| Compound | Space group | Case | Method | Remark | Result |
|---|---|---|---|---|---|
| BiSb3Se4Te2 | Pm | - | HSE06+D3(BJ) | - | mean atomic volume 27.4 Å³ per atom |
| Cu2CdGeSe3Te | Cm | -0.5% uniaxial strain along [010] | vdW-DF3-opt2 | - | mean atomic volume 24.5 Å³ per atom |
| triclinic Mg₂V₂O₇ | - | +1.6% uniaxial strain along [100], other dimensions held | HISS | - | computed min. direct gap 5.029 eV |
| HfSiSe₄ | I4₁/amd, tetragonal | - | BEEF-vdW | - | computed min. direct gap 0.874 eV |
| Ti₂MoAlC₂ | P3m1, trigonal | - | WC | doubtful: it includes the strain energy of another functional's geometry | formation enthalpy -0.65 eV/atom |
| gray antimony (Sb) | - | +1.12% shear strain between [1-100] and [0001] | DFT-r2SCAN | - | electronic density of states near the Fermi level (within about 0.2 eV) 0.052 states/eV per atom; strain energy per atom 0.368 meV/atom; shear component of the stress tensor 0.310 GPa |
| Pb₃MgSe₄ | R3̄m, rhombohedral | - | PET-MAD-S 1.6 (machine-learned potential) | - | second-order elastic constant C44 35.47 GPa; isotropic Poisson ratio (VRH) 0.296; longitudinal wave velocity of the polycrystalline aggregate 3.379 km/s; v_t (polycrystal) 1.818 km/s; Θ_D (elastic) 200.9 K |
| Ti₃W | Pm3̄n, cubic | - | DFT-PBEsol | - | electronic density of states near the Fermi level (within about 0.2 eV) 1.916 states/eV per atom |
| LiCaRuGa3 | R3m | +1.5% biaxial strain in the (0001) plane | DFT-PBEsol | without LO-TO splitting | highest-frequency Γ mode without LO–TO splitting 356 cm^-1 |
| GaAlP₂ | P4̄m2, tetragonal | +1% biaxial strain in the (001) plane | DFT-r2SCAN | - | lowest ω_opt(Γ) (< 0 if imaginary) 138.3 cm^-1; isotropic average of the lattice thermal conductivity tensor at 300 K 49.87 W/mK; in-plane (⊥ c) lattice thermal conductivity at 300 K 54.56 W/mK; κ_ph ∥ c at 300 K 40.47 W/mK; mean κ_lat of the monoisotopic crystal at T = 300 K 51.39 W/mK |
| KLiCu₂Br₄ | I222, orthorhombic | +1% uniaxial strain along [010], other dimensions held | DFT-HSE06 | - | computed min. direct gap 4.290 eV |
| PdO₂ | P6₃mc, hexagonal | - | rev-vdW-DF2 | - | Voigt–Reuss–Hill shear modulus 42.13 GPa; polycrystalline Young's modulus (Hill) 106.2 GPa; second-order elastic constant C11 291.3 GPa; second-order elastic constant C12 89.83 GPa; second-order elastic constant C13 29.72 GPa |
| Al₃NP₂ | Imm2, orthorhombic | - | DFT-HSE06 | - | mean atomic volume 16.4 Å³ per atom |
| AgCN | P6mm, hexagonal | - | r2SCAN+D3(BJ) | doubtful: it relaxed to a cell whose proportions differ from the given one's by over 8% | mean atomic volume 16.8 Å³ per atom |
| BaSrAg₂P₂ | P3̄m1, trigonal | - | PET-MAD-S 1.6 (machine-learned potential) | - | Voigt–Reuss–Hill shear modulus 36.61 GPa; polycrystalline Young's modulus (Hill) 90.13 GPa; second-order elastic constant C11 124.5 GPa; second-order elastic constant C12 34.95 GPa; second-order elastic constant C13 29.36 GPa; second-order elastic constant C33 79.21 GPa |
| AlIn₃N₄ | P4̄3m, cubic | - | DFT-PBEsol | - | longitudinal wave velocity of the polycrystalline aggregate 6.120 km/s; v_t (polycrystal) 3.201 km/s; Θ_D (elastic) 441.6 K |
| FeCo2AlC | P4/mmm | - | DFT-PBEsol | - | electronic density of states near the Fermi level (within about 0.4 eV) 0.818 states/eV per atom; near-E_F spin polarization -16.09 %; largest atomic spin magnetic moment 0.378 Bohr magnetons |
| ZrPt₂S₂Te₄ | P3m1, trigonal | - | optB88-vdW | - | formation enthalpy -0.53 eV/atom |
| CuInPbTe₃Se | P1, triclinic | - | optB88-vdW | - | electronic density of states near the Fermi level (within about 0.2 eV) 0.260 states/eV per atom |
| Cd₃Zn₂STe₄ | Cm, monoclinic | -2.4% biaxial strain in the (010) plane | HISS | - | mean atomic volume 29.2 Å³ per atom |
| HSbS₂ | C2/m, monoclinic | +2.4% biaxial strain in the (010) plane | BEEF-vdW | - | lowest ω_opt(Γ) (< 0 if imaginary) -44.21 cm^-1 |
| Mg2YFe2 | I4/mmm | - | DFT-PBEsol | - | lowest ω_opt(Γ) (< 0 if imaginary) 142.1 cm^-1 |
| LaCuSnS₃ | P2₁/m, monoclinic | +2% biaxial strain in the (001) plane | DFT-r2SCAN | doubtful: it relaxed to a cell whose proportions differ from the given one's by over 8% | strain energy per atom 2.155 meV/atom; average of the two in-plane principal stresses (tension taken as positive) 0.706 GPa |
| Al₂PSb | R3m, rhombohedral | +0.75% uniaxial strain along [0001] | MACE-MPA-0 (machine-learned potential) | - | mean atomic volume 24.9 Å³ per atom |